Simulation summary

AlInMg₃ (Pnma, no. 62) | r²SCAN | resistivity times mean free path along worst axis 16.0 ×10⁻¹⁶ Ω m²
BaZn3Al2 (Cmcm) | r²SCAN | resistivity times mean free path along worst axis 31.4 ×10⁻¹⁶ Ω m²
Sr3Pd2Zn9 (Immm) | r²SCAN | resistivity times mean free path along worst axis 22.9 ×10⁻¹⁶ Ω m²
Pd₅CaAs₂ (Immm, no. 71) | r²SCAN | resistivity times mean free path along worst axis 19.2 ×10⁻¹⁶ Ω m²
Zn₁₆AgHf₂ (R3m, no. 160) | r²SCAN | resistivity times mean free path along worst axis 21.0 ×10⁻¹⁶ Ω m²
Al₂LaBaGe₂ (P3̄m1, no. 164) | r²SCAN | resistivity times mean free path along worst axis 42.7 ×10⁻¹⁶ Ω m²
Zn₃Ag₂Rh (Cmmm, no. 65) | r²SCAN | resistivity times mean free path along worst axis 16.2 ×10⁻¹⁶ Ω m²
Zn₅Rh₆Sb (Immm, no. 71) | r²SCAN | resistivity times mean free path along worst axis 15.2 ×10⁻¹⁶ Ω m²